Sc2ZrN3 in C2/m, No. 12, spin-orbit: if heavy by r²SCAN -> 300 K resistivity of 8-nm-wide square nanowires from r2SCAN, corrected for spin-orbit interaction where applicable 28.3 μΩ-cm
Th5Ge4S (100) in I4/m, No. 87 by r²SCAN -> workfunction 3.36 eV
In4Te in I4/m by r2SCAN+rVV10, with independent particles -> extinction coefficient k of the film at 193 nm 1.88, thin-film refractive index (n) at λ = 193 nm 0.43
CuIr2Te4 in Fd-3m, No. 227 by r²SCAN -> bulk modulus 87 GPa
Mn3Os13 in Amm2 by r²SCAN -> mean atomic volume 13.9 Å^3/atom
LaGeS3 in P21/c, No. 14 by r2SCANh -> high-frequency dielectric constant 6.00, frequency of the lowest Γ-point optical mode 64 cm-1, maximum phonon frequency ω_max at Γ (with NAC) 437 cm-1
Zr2RuGa3 in Cm, No. 8 by r²SCAN -> formation energy -0.59 eV per atom
CaSiP2 in I-42d, No. 122 by r2SCAN+rVV10 -> net magnetic moment μ 0.00 μB/atom